DFT results

Calculations on HfCl4 adsorbed on a full inhibitor layer of butanethiol (bound by BuSH + NH2* → C4H9S* + NH3; 3.8 per nm²) on monoclinic HfO2(001) after amination to coverages of 3.8 nm⁻² bridging NH2 and 3.8 nm⁻² bridging OH (supercell area of 1.06 nm²) with optB88-vdW//r2SCAN+rVV10 (remark: not checked against measurements; the slab has a lower form) yield a molecular adsorption energy, E(surface + molecule) − E(surface) − E(molecule) of -0.46 eV.